| formula | symmetry | lab value | functional | enthalpy of formation [eV atom⁻¹] |
|---|---|---|---|---|
| dinickel boride | No. 140 | formation enthalpy = -63.8 kJ/mol, or -0.22 eV/atom (tetragonal, 298 K) | DFT-r2SCAN | -0.29 |
| Sn3CdSe7 | No. 148 | - | r2SCAN+rVV10 | -0.46 |
| Ni5Al2O8 | Immm | - | r2SCAN+U | -1.89 |
| Ni9SiTe2 | No. 139 | - | DFT-r2SCAN | -0.05 |
| Li3Ag15IBr17 | P31m | - | r2SCAN+D4 | -0.58 |
| WTi7Lu15LiO40 | No. 1 | - | r2SCANh | -3.53 |
| Ru2GdSi | No. 63 | - | DFT-r2SCAN | -0.64 |
| V2LaN4 | No. 63 | - | DFT-r2SCAN | -1.10 |
| AlIn3N4 | No. 31 | - | DFT-r2SCAN | -0.47 |
| zinc metaborate | No. 82 | - | r2SCAN+rVV10 | -2.36 |
| Pt23U12Nd6 | No. 147 | - | DFT-r2SCAN | -0.97 |
| V13O31 | P-6 | - | r2SCAN+D4 | -2.49 |
| double perovskite WCaSr2O6 | No. 14 | - | r2SCAN+rVV10 | -3.11 |
| FeRe2 | No. 139 | - | DFT-r2SCAN | 0.06 |
| KSc3S5 | C2/m | - | r2SCAN+rVV10 | -2.15 |
| ZnLi2Se2 | No. 115 | - | r2SCAN+rVV10 | -1.15 |